DFT results

crystal  space group  theory  result
SRO  R$\bar{3}$c  r2SCAN  stiffness matrix element C$_{11}$ 284 GPa; stiffness matrix element C$_{12}$ 171 GPa; stiffness matrix element C$_{13}$ 137 GPa; stiffness matrix element C$_{33}$ 260 GPa; stiffness matrix element C$_{44}$ 85.1 GPa; stiffness matrix element C$_{14}$ 8.2 GPa
Ag$_{10}$Al$_2$Ca  Fmmm  r2SCAN  ω$_p$ 5.28 eV; RMS Fermi velocity 8.32 ×10⁵ m/s; resistivity–mean free path product (ρλ) 15.4 ×10⁻¹⁶ Ω m²; ħω_p,min 5.11 eV; largest intraband plasma frequency 5.46 eV; electrical resistivity times electron mean free path (ρ·λ) for transport along the best axis 14.4 ×10⁻¹⁶ Ω m²
Cr$_3$Ir$_5$  Amm2  r2SCAN  average Bader volume of Cr 9.3 Å³; average Bader volume of Ir 16.3 Å³
Cl$_6$KMgPd  C2  r2SCAN+rVV10  formation enthalpy -1.53 eV/atom